First-principles data

Calculations on K1 Na1 O6 Ru2 in C2/c, no. 15 with MACE-MPA-0 (machine-learned potential) (remark: not the ground state; doubtful: it relaxed to a cell whose proportions differ from the given one's by over 8%) yield an arithmetic mean of the Voigt and Reuss shear moduli of 9.48 GPa, an E_VRH of 25.88 GPa, a Voigt-Reuss-Hill Poisson ratio ν_VRH of 0.365, a polycrystalline P-wave velocity of 3.711 km/s, a transverse sound velocity v_t of the polycrystalline aggregate of 1.710 km/s and a Θ_D (elastic) of 217.0 K.

Calculations on RbKCl4 in P-1 with PET-MAD-S 1.6 (machine-learned potential) yield an arithmetic mean of the Voigt and Reuss shear moduli of 5.11 GPa, an E_VRH of 13.54 GPa, a maximum phonon frequency at Γ (simulation cell) of 394.2 1/cm, an E_mix (ref. KCl2 and RbCl2, both C2/m) of 5.455 meV/atom, a Voigt-Reuss-Hill Poisson ratio ν_VRH of 0.326 and a polycrystalline P-wave velocity of 3.025 km/s.

With MACE-MPA-0 (machine-learned potential), we obtain for Ge3 Ni1 Pt2 Ti2 Zr1 in Cm, no. 8 an arithmetic mean of the Voigt and Reuss shear moduli of 58.60 GPa, an E_VRH of 155.9 GPa, a maximum phonon frequency at Γ (simulation cell) of 248.4 1/cm, an E_mix (ref. Ti3Pt2NiGe3 and Zr3Pt2NiGe3, both Imm2) of 5.978 meV/atom, a Voigt-Reuss-Hill Poisson ratio ν_VRH of 0.331 and a polycrystalline P-wave velocity of 5.115 km/s.

With PET-OMat-S (machine-learned potential), we obtain for Ge1 Mg4 Rh2 Sn1 in P-6m2, no. 187 an arithmetic mean of the Voigt and Reuss shear moduli of 40.38 GPa, an E_VRH of 104.7 GPa, a C11 of 166.3 GPa, a C12 of 91.83 GPa, a C13 of 43.15 GPa and a C33 of 114.7 GPa.

With PET-MAD-S 1.6 (machine-learned potential), we obtain for Bi2 Rh2 Y1 in Pmmn, no. 59 an arithmetic mean of the Voigt and Reuss shear moduli of 30.26 GPa, an E_VRH of 81.80 GPa, a Voigt-Reuss-Hill Poisson ratio ν_VRH of 0.352, a polycrystalline P-wave velocity of 3.548 km/s, a transverse sound velocity v_t of the polycrystalline aggregate of 1.697 km/s and a Θ_D (elastic) of 201.2 K.

Calculations on V2 W5 in C2/m, no. 12 with MACE-MPA-0 (machine-learned potential) yield an arithmetic mean of the Voigt and Reuss shear moduli of 112.9 GPa, an E_VRH of 303.3 GPa, a Voigt-Reuss-Hill Poisson ratio ν_VRH of 0.343, a polycrystalline P-wave velocity of 5.481 km/s, a transverse sound velocity v_t of the polycrystalline aggregate of 2.680 km/s and a Θ_D (elastic) of 360.2 K.

Calculations on Cd2 Mn1 Nb1 O6 in C2, no. 5 with MACE-MPA-0 (machine-learned potential) (remark: not the ground state) yield an arithmetic mean of the Voigt and Reuss shear moduli of 51.72 GPa, an E_VRH of 135.0 GPa, a maximum phonon frequency at Γ (simulation cell) of 704.7 1/cm, a Voigt-Reuss-Hill Poisson ratio ν_VRH of 0.305, a polycrystalline P-wave velocity of 5.421 km/s and a transverse sound velocity v_t of the polycrystalline aggregate of 2.871 km/s.

With MEAM (force field), we obtain for Cu13 Ni2 in P-1, no. 2 an arithmetic mean of the Voigt and Reuss shear moduli of 56.22 GPa, an E_VRH of 149.7 GPa, a Voigt-Reuss-Hill Poisson ratio ν_VRH of 0.332, a polycrystalline P-wave velocity of 4.994 km/s, a transverse sound velocity v_t of the polycrystalline aggregate of 2.507 km/s and a Θ_D (elastic) of 369.0 K.

With EAM (force field), we obtain for Ag3 Co3 Ni2 in Cmmm, no. 65 an arithmetic mean of the Voigt and Reuss shear moduli of 42.86 GPa, an E_VRH of 116.9 GPa, a maximum phonon frequency at Γ (simulation cell) of 243.9 1/cm, a Voigt-Reuss-Hill Poisson ratio ν_VRH of 0.364, a polycrystalline P-wave velocity of 4.618 km/s and a transverse sound velocity v_t of the polycrystalline aggregate of 2.137 km/s.

Calculations on Ga5 Ge6 O30 Sc7 in P1, no. 1 with r²SCAN yield an arithmetic mean of the Voigt and Reuss shear moduli of 65.73 GPa, an E_VRH of 173.5 GPa, an E_mix (ref. Sc2GeO5 and Ga2GeO5, both C2/c) of 25.17 meV/atom, a Voigt-Reuss-Hill Poisson ratio ν_VRH of 0.320, a polycrystalline P-wave velocity of 7.388 km/s and a transverse sound velocity v_t of the polycrystalline aggregate of 3.801 km/s.

With PET-MAD-S 1.6 (machine-learned potential), we obtain for S1 Te1 Y2 in P63/mmc, no. 194 an arithmetic mean of the Voigt and Reuss shear moduli of 42.88 GPa, an E_VRH of 107.0 GPa, a C11 of 113.5 GPa, a C12 of 43.01 GPa, a C13 of 51.30 GPa and a C33 of 119.6 GPa.

Calculations on C8 Hf2 Nb2 Ta3 Ti1 in P1, no. 1 with MACE-MPA-0 (machine-learned potential) yield an arithmetic mean of the Voigt and Reuss shear moduli of 214.4 GPa, an E_VRH of 526.8 GPa, a maximum phonon frequency at Γ (simulation cell) of 713.2 1/cm, an E_mix (ref. HfNbTi2C4 and HfNbTa2C4, both C2/m) of -12.69 meV/atom, a Voigt-Reuss-Hill Poisson ratio ν_VRH of 0.229 and a polycrystalline P-wave velocity of 7.382 km/s.

With MEAM (force field), we obtain for TiNi8 in I4/mmm an arithmetic mean of the Voigt and Reuss shear moduli of 72.66 GPa, an E_VRH of 191.7 GPa, a C11 of 286.2 GPa, a C12 of 90.31 GPa, a C13 of 151.4 GPa and a C33 of 232.2 GPa.

Calculations on Br1 Cl3 Cs2 Mg1 in Immm, no. 71 with HSE yield an arithmetic mean of the Voigt and Reuss shear moduli of 8.26 GPa, an E_VRH of 21.40 GPa, an E_mix (ref. Cs2MgCl4 and Cs2MgBr4, both I4/mmm) of 15.88 meV/atom, a Voigt-Reuss-Hill Poisson ratio ν_VRH of 0.295, a polycrystalline P-wave velocity of 2.914 km/s and a transverse sound velocity v_t of the polycrystalline aggregate of 1.570 km/s.

Calculations on SrMgPt2Si2 in P-3m1 with PET-OMAD-S (machine-learned potential) yield an arithmetic mean of the Voigt and Reuss shear moduli of 46.06 GPa, an E_VRH of 118.5 GPa, a C11 of 199.0 GPa, a C12 of 81.35 GPa, a C13 of 50.20 GPa and a C33 of 115.3 GPa.

Calculations on Fe2 Pd6 V1 in Fmmm, no. 69 with MACE-MPA-0 (machine-learned potential) yield an arithmetic mean of the Voigt and Reuss shear moduli of 68.32 GPa, an E_VRH of 179.6 GPa, a Voigt-Reuss-Hill Poisson ratio ν_VRH of 0.315, a polycrystalline P-wave velocity of 4.973 km/s, a transverse sound velocity v_t of the polycrystalline aggregate of 2.586 km/s and a Θ_D (elastic) of 353.6 K.

Calculations on Fe6BSi2 in P-62m with GGA-PBEsol yield an arithmetic mean of the Voigt and Reuss shear moduli of 99.91 GPa, an E_VRH of 260.6 GPa, a C11 of 356.0 GPa, a C12 of 185.1 GPa, a C13 of 171.7 GPa and a C33 of 259.7 GPa.

With MEAM (force field), we obtain for Co3 Ni1 in R-3m, no. 166 an arithmetic mean of the Voigt and Reuss shear moduli of 88.64 GPa, an E_VRH of 232.3 GPa, a C11 of 335.5 GPa, a C12 of 145.1 GPa, a C13 of 135.0 GPa and a C33 of 338.0 GPa.

With PET-OMat-S (machine-learned potential), we obtain for Ge2 Pd1 Pt1 Si2 V6 in Pm, no. 6 an arithmetic mean of the Voigt and Reuss shear moduli of 53.54 GPa, an E_VRH of 145.2 GPa, a maximum phonon frequency at Γ (simulation cell) of 373.1 1/cm, an E_mix (ref. PtPdV6Si4 and PtPdV6Ge4, both Pm) of -0.170 meV/atom, a Voigt-Reuss-Hill Poisson ratio ν_VRH of 0.356 and a polycrystalline P-wave velocity of 5.477 km/s.

Calculations on Ni2 Ta1 Zn1 in P4/mmm, no. 123 with PET-OMat-S (machine-learned potential) yield an arithmetic mean of the Voigt and Reuss shear moduli of 64.13 GPa, an E_VRH of 170.9 GPa, a Voigt-Reuss-Hill Poisson ratio ν_VRH of 0.333, a polycrystalline P-wave velocity of 4.729 km/s, a transverse sound velocity v_t of the polycrystalline aggregate of 2.368 km/s and a Θ_D (elastic) of 334.6 K.

With MACE-MPA-0 (machine-learned potential), we obtain for Ag3 Au2 In3 Ni1 Pd6 in Cm, no. 8 an arithmetic mean of the Voigt and Reuss shear moduli of 23.22 GPa, an E_VRH of 64.61 GPa, a maximum phonon frequency at Γ (simulation cell) of 180.1 1/cm, an E_mix (ref. AuAgPd2In and NiAgPd2In, both R3m) of 6.882 meV/atom, a Voigt-Reuss-Hill Poisson ratio ν_VRH of 0.392 and a polycrystalline P-wave velocity of 3.414 km/s.

With PET-OMat-S (machine-learned potential), we obtain for Co2 Si2 Zr1 in I4/mmm, no. 139 an arithmetic mean of the Voigt and Reuss shear moduli of 99.00 GPa, an E_VRH of 249.7 GPa, a Voigt-Reuss-Hill Poisson ratio ν_VRH of 0.261, a polycrystalline P-wave velocity of 6.865 km/s, a transverse sound velocity v_t of the polycrystalline aggregate of 3.904 km/s and a Θ_D (elastic) of 541.8 K.

Calculations on Al1 Se4 W1 in C2/m, no. 12 with r²SCAN yield an arithmetic mean of the Voigt and Reuss shear moduli of 37.14 GPa, an E_VRH of 91.22 GPa, a Voigt-Reuss-Hill Poisson ratio ν_VRH of 0.228, a polycrystalline P-wave velocity of 3.966 km/s, a transverse sound velocity v_t of the polycrystalline aggregate of 2.354 km/s and a Θ_D (elastic) of 278.0 K.

With MACE-MPA-0 (machine-learned potential), we obtain for Cu1 Hf1 Si4 Zr1 in Cmcm, no. 63 an arithmetic mean of the Voigt and Reuss shear moduli of 99.26 GPa, an E_VRH of 243.1 GPa, a Voigt-Reuss-Hill Poisson ratio ν_VRH of 0.225, a polycrystalline P-wave velocity of 6.458 km/s, a transverse sound velocity v_t of the polycrystalline aggregate of 3.849 km/s and a Θ_D (elastic) of 505.8 K.

Calculations on Co8NiAg in P3m1 with EAM (force field) yield an arithmetic mean of the Voigt and Reuss shear moduli of 56.98 GPa, an E_VRH of 153.3 GPa, a C11 of 238.9 GPa, a C12 of 141.2 GPa, a C13 of 108.5 GPa and a C33 of 294.4 GPa.

With MACE-MPA-0 (machine-learned potential), we obtain for Ba1 Cu1 Sc1 Se3 in Cmcm, no. 63 an arithmetic mean of the Voigt and Reuss shear moduli of 26.40 GPa, an E_VRH of 66.55 GPa, a maximum phonon frequency at Γ (simulation cell) of 230.3 1/cm, a Voigt-Reuss-Hill Poisson ratio ν_VRH of 0.260, a polycrystalline P-wave velocity of 3.875 km/s and a transverse sound velocity v_t of the polycrystalline aggregate of 2.206 km/s.

Calculations on MnFe4Ni in Amm2 with PET-OMat-S (machine-learned potential) yield an arithmetic mean of the Voigt and Reuss shear moduli of 67.77 GPa, an E_VRH of 170.7 GPa, a Voigt-Reuss-Hill Poisson ratio ν_VRH of 0.259, a polycrystalline P-wave velocity of 5.066 km/s, a transverse sound velocity v_t of the polycrystalline aggregate of 2.888 km/s and a Θ_D (elastic) of 423.6 K.

Calculations on Ta12OsRu3 in I4/mmm with PET-OMat-S (machine-learned potential) yield an arithmetic mean of the Voigt and Reuss shear moduli of 87.69 GPa, an E_VRH of 232.6 GPa, a maximum phonon frequency at Γ (simulation cell) of 192.4 1/cm, an E_mix (ref. Ta3Ru and Ta3Os, both P4/mmm) of -0.578 meV/atom, a Voigt-Reuss-Hill Poisson ratio ν_VRH of 0.326 and a polycrystalline P-wave velocity of 4.588 km/s.

Calculations on Os3 Ru1 Si2 Ti2 in Pn-3m, no. 224 with PET-OMAD-S (machine-learned potential) yield an arithmetic mean of the Voigt and Reuss shear moduli of 130.7 GPa, an E_VRH of 336.1 GPa, a maximum phonon frequency at Γ (simulation cell) of 450.6 1/cm, an E_mix (ref. TiRu2Si and TiOs2Si, both Fm-3m) of -0.919 meV/atom, a Voigt-Reuss-Hill Poisson ratio ν_VRH of 0.286 and a polycrystalline P-wave velocity of 5.822 km/s.

Calculations on Cd1 O14 Pb3 Ta4 in R-3m, no. 166 with MACE-MPA-0+D3(BJ) (machine-learned potential) yield an arithmetic mean of the Voigt and Reuss shear moduli of 83.73 GPa, an E_VRH of 216.5 GPa, a maximum phonon frequency at Γ (simulation cell) of 853.7 1/cm, an E_mix (ref. Pb2Ta2O7 and Cd2Ta2O7, both Fd-3m) of -20.11 meV/atom, a Voigt-Reuss-Hill Poisson ratio ν_VRH of 0.293 and a polycrystalline P-wave velocity of 5.585 km/s.

Calculations on Ca2 P1 Pt1 in Amm2, no. 38 with SevenNet-l3i5 (machine-learned potential) yield an arithmetic mean of the Voigt and Reuss shear moduli of 28.84 GPa, an E_VRH of 75.42 GPa, a Voigt-Reuss-Hill Poisson ratio ν_VRH of 0.308, a polycrystalline P-wave velocity of 4.308 km/s, a transverse sound velocity v_t of the polycrystalline aggregate of 2.271 km/s and a Θ_D (elastic) of 266.9 K.

Calculations on Ba1 Ge1 Pd1 in P213, no. 198 with PET-OMat-S (machine-learned potential) yield an arithmetic mean of the Voigt and Reuss shear moduli of 17.15 GPa, an E_VRH of 46.58 GPa, a C11 of 70.39 GPa, a C12 of 46.69 GPa, a C44 of 21.97 GPa and a Voigt-Reuss-Hill Poisson ratio ν_VRH of 0.358.